{"formula": "tetragonal ZnNi2Co", "sg": "#139", "xc": "DFT-LDA", "magnetic moment [μB per atom]": 0.57}
{"formula": "monoclinic SnAu9 (010)", "sg": "#12", "case": "6.2 Å thick", "xc": "HSE", "calculated band gap [eV]": 0.00}
{"formula": "Pt3Te8", "sg": "R-3", "case": "neutral Te vacancy (2-fold site), 33-atom cell", "xc": "r²SCAN", "mean outward shift of the defect site's first shell of neighbours [Å]": 0.179, "largest shift of a host atom [Å]": 0.227}
{"formula": "tetragonal Ru3NbTaCa", "sg": "#139", "xc": "HSE", "transverse speed of sound in a polycrystal [km/s]": 3.030, "elastic Debye temperature [K]": 388.7}
{"formula": "hexagonal Rh3BaB2", "sg": "#191", "case": "Ni(Rh), 1 in every 18 substituted", "xc": "MACE-MPA-0 (machine-learned potential)", "substitution energy [eV]": 0.74}
{"formula": "CdTe", "case": "Zr(Cd), 1 in every 16 substituted", "xc": "TM", "remark": "doubtful: it includes the strain energy of another functional's geometry", "substitution energy [eV]": 0.98}
{"formula": "Sc6GeSe2S3", "sg": "C2/m", "case": "Lu substituting for Sc (site 2 of 2), 1 in 18", "xc": "HSE", "density of states within about 0.4 eV of the Fermi level [states/eV per atom]": 0.356}
{"formula": "monoclinic Zn5Cd3Se4Te4", "sg": "#8", "case": "Li(Cd) (site 1 of 3), 1 in every 9 substituted", "xc": "HSE12", "remark": "doubtful: the run may have ended in a false, metastable or unconverged electronic or spin state", "calculated widest gap near the Fermi level [eV]": 0.933, "calculated gap between filled and empty levels [eV]": 0.000, "net spin moment of the cell [μB]": 0.000, "largest spin moment on one atom [μB]": 0.061}
{"formula": "tetragonal WGe2 (101)", "sg": "#139", "case": "6.1 Å thick", "xc": "HSEsol", "density of states within about 0.2 eV of the Fermi level [states/eV per atom]": 0.527}
{"formula": "orthorhombic InSb", "sg": "#63", "case": "Ga(In) (site 1 of 2), x_Ga = 16.7%", "xc": "HSE", "density of states within about 0.4 eV of the Fermi level [states/eV per atom]": 0.300}
{"formula": "hexagonal AmCl3 (0001)", "sg": "#176", "case": "8.2 Å thick", "xc": "MVS", "ionization energy [eV]": 6.77}
{"formula": "Sc3IrGa5", "sg": "P31m", "case": "neutral Ga vacancy (12-fold site), 27-atom cell", "xc": "GGA-PBEsol", "density of states within about 0.4 eV of the Fermi level [states/eV per atom]": 0.459}
{"formula": "orthorhombic InSc3Y2N6", "sg": "#25", "case": "neutral V(Y) (site 1 of 2), 24 atoms/cell", "xc": "GGA-PBEsol", "remark": "doubtful: the moment doesn't fit the electron count, so bands are partly filled on this k-mesh", "net spin moment of the cell [μB]": 0.892, "largest spin moment on one atom [μB]": 0.125}
{"formula": "Ni3Au2In2", "sg": "R-3m", "case": "(0001) surface, 20.0 Å film", "xc": "HSEsol", "density of states within about 0.2 eV of the Fermi level [states/eV per atom]": 0.359}
{"formula": "tetragonal AlNi2TaGe2", "sg": "#107", "xc": "HSEsol", "remark": "doubtful: the cell and its end members may not have kept one structure", "energy of mixing from TaNi2Al3 and TaNi2Ge3 in the P4/mmm structure [meV/atom]": -52.12}
{"formula": "GeSiO4", "sg": "I41md", "case": "neutral H interstitial, 48-atom cell, from the pure elements", "xc": "r²SCAN", "formation energy [eV]": 3.61}
{"formula": "SrPO3F", "sg": "P21/c", "case": "(001) surface, 3.4 Å film", "xc": "HSE", "calculated smallest direct gap [eV]": 6.239}
{"formula": "orthorhombic Cu2LaSb2S2O4", "sg": "#69", "case": "Mn(Cu), 1 in every 6 substituted", "xc": "r2SCAN+rVV10", "substitution energy [eV]": -1.76}
{"formula": "tetragonal ordered CdSe0.8Te0.2 (100)", "sg": "#82", "case": "14.6 Å thick", "xc": "HSE", "electron affinity [eV]": 4.55}
{"formula": "Ba2Ag2SeTeF2", "sg": "P4mm", "case": "S substituting for Se, 1 in 4", "xc": "SevenNet-0 (machine-learned potential)", "substitution energy [eV]": 0.12}
{"formula": "rhombohedral SnCuAu4Mg2 (10-10)", "sg": "#166", "case": "5.3 Å thick", "xc": "PET-OMat-S (machine-learned potential)", "surface energy [J/m²]": 0.65}
{"formula": "PdLa3", "case": "slab cut parallel to the (100) plane, ≈7-Å-thick layer", "xc": "HSE12s", "density of states within about 0.2 eV of the Fermi level [states/eV per atom]": 1.077}
{"formula": "Cr2Te2BrI", "sg": "Pmm2", "case": "sheet, 2 layers", "xc": "HSE06+D3(BJ)", "remark": "doubtful", "work function [eV]": 5.79}
{"formula": "trigonal Fe2LaBa3O9", "sg": "#164", "case": "neutral V(Ba) (9-fold site), relative to the pure elements, supercell of 30 atoms", "xc": "MS0", "remark": "doubtful: it includes the strain energy of another functional's geometry", "formation energy [eV]": 7.05}